When monoclinic CdBH5 (C2/c) (lattice fixed to that of ZnBH5) is calculated with B3PW91, the calculated band gap is 4.0 eV.

When trigonal V2Sn3S6Se4 (P3m1) is calculated with HSE06+D3(BJ), the magnetic moment is 0.1 μB per atom.

When triclinic GaB4As3PSb (P1) (under biaxial strain of +1% in the (100) plane) is calculated with r²SCAN, the calculated band gap is 1.1 eV.

We ran MACE-MPA-0 (machine-learned potential) on rhombohedral SrAlB2O6 (R-3) (P = 2 GPa) and found that its volume is 11 Å³ per atom.

We ran HSE on Ir4AgCu (Amm2) (+2.4% uniaxial strain along [010], other dimensions held) and found that its calculated band gap is 0.0 eV.

When MgV2P2O10 (C2/m) (+2% uniaxial strain along [010]) is calculated with HSE12s, the largest spin moment on one atom is 1.078 μB.

We ran SevenNet-0 (machine-learned potential) on tetragonal IrNi6Ag (P4/mmm) and found that its formation energy is 0.1 eV per atom.

We ran GGA-PBEsol on tetragonal U2Ni2In (P4/mbm) and found that its lattice constant a is 7.445 Å, its lattice constant c is 3.287 Å, its density is 12.91 g/cm³, its mean distance to the nearest neighbour is 2.737 Å, its shortest distance from U to its first shell of neighbours is 2.692 Å and its longest distance from U to its first shell of neighbours is 2.772 Å. Experimentally, U2Ni2In (P4/mbm) has a = 7.39, c = 3.576 Å (Mo2FeB2 type, powder, X-ray diffraction).

We ran PBEsol+DMFT on KCuMnCl6 (P312) and found that its calculated band gap is 0.0 eV.

When tetragonal Ir12Co2Ni (I4/m) (under biaxial strain of +0.8% in the (001) plane) is calculated with r²SCAN (remark: doubtful), the energy relative to the unstrained cell is 2.894 meV/atom and the mean in-plane stress, positive in tension is 4.284 GPa.

When orthorhombic Al4N2AsSb (Pmm2) (under biaxial strain of -1% in the (100) plane) is calculated with HSE, the calculated band gap is 0.0 eV.

When monoclinic Ti4PbSiN2 (P2/m) is calculated with r²SCAN, the lowest optical phonon at the zone centre (negative if imaginary) is -37.77 cm⁻¹.

When B3AlAs4 (Amm2) is calculated with GGA-PBEsol, the transverse speed of sound in a polycrystal is 4.142 km/s and the elastic Debye temperature is 541.5 K.

When monoclinic HgCN2 (P2_1/c) (P = 8 GPa) is calculated with rev-vdW-DF2, the electron effective mass is 0.50 electron masses.

When hexagonal Zn3S2Se (P6_3mc) (P = 6 GPa) is calculated with GGA-PBEsol, the volume is 19 Å³ per atom.

When orthorhombic ordered AlP0.25As0.75 (Amm2) is calculated with rSCAN, the volume is 22 Å³ per atom.

When CsMg2Cu2As3 (Pmmm) (at 0.5 GPa) is calculated with MACE-MPA-0 (machine-learned potential), the volume is 24 Å³ per atom.

We ran r²SCAN on Mg3TaO4 (Cmmm) and found that its volume is 10 Å³ per atom.

We ran GGA-PBEsol on cubic Cs3SO4H (P-43m) (-1% [111] uniaxial strain) and found that its volume is 23 Å³ per atom.

We ran HSE on monoclinic BaAl2TiO6 (P2_1/c) (P = 2.5 GPa) and found that its calculated band gap is 4.7 eV.

We ran PBEsol+SOC on HfZrIr2Co2In2 (P-4m2) (-1.6% biaxial strain in the (001) plane) and found that its magnetic moment is 0.2 μB per atom.

We ran r2SCAN+rVV10 on Cu5Al6 (Immm) and found that its volume is 14 Å³ per atom.

We ran r2SCAN+D3(BJ) on monoclinic W2ReSSe5 (Cm) (under biaxial strain of +1.5% in the (001) plane) and found that its lattice constant a is 5.763 Å, its lattice constant b is 9.914 Å, its lattice constant c is 6.674 Å, its density is 8.893 g/cm³, its mean distance to the nearest neighbour is 2.467 Å and its shortest distance from Re to its first shell of neighbours is 2.371 Å.

We ran MS2 on tetragonal HfAgSi2 (P4/nmm) (lattice fixed to that of HfCuSi2) and found that its density of states within about 0.2 eV of the Fermi level is 0.349 states/eV per atom.